Computed values

Task: estimate the PBEsol on r²SCAN+rVV10 geometries result for a nonpolar o-phase (Pbcn) ZrO₂ (111) film with 2 layers of metal ions and vacuum on both sides (indices based on a 5.0 × 5.6 × 5.2 Å unit cell, bare surfaces) (remark: not checked against measurements).
Answer: energy of the parent bulk crystal relative to the bulk monoclinic (P21/c) phase 159.5 meV per cation

Q: What does one-shot HSE06 on r²SCAN+rVV10 orbitals and geometries give for a free-standing (101) slab of polar orthorhombic (Pca21) Hf₀.₅Zr₀.₅O₂ with 8 cation layers (polar c axis, alternating Hf/Zr planes, 1 × (O → 2 F) per 37 Å² surface cell on each side) (remark: not checked against measurements)?
A: The energy of the parent bulk crystal relative to the bulk monoclinic (P21/c) phase is 66.1 meV per cation.

Q: What does one-shot HSE06 on r²SCAN+rVV10 orbitals and geometries give for a freestanding (112)-oriented tetragonal HfO₂ (P42/nmc) thin film with a thickness of 8 cation layers (indices based on a 3.6 × 3.6 × 5.2 Å unit cell, bare surfaces) (remark: not checked against measurements)?
A: The energy of the parent bulk crystal relative to the bulk monoclinic (P21/c) phase is 155.5 meV per cation.